Simulation summary

According to HSE06, RbTlI2Br2 [Pnna] has a formation energy per atom of -0.9 eV atom⁻¹. At the r2SCAN level, CaSc5Mn3 [P2/m] shows a formation energy per atom of 0.1 eV atom⁻¹.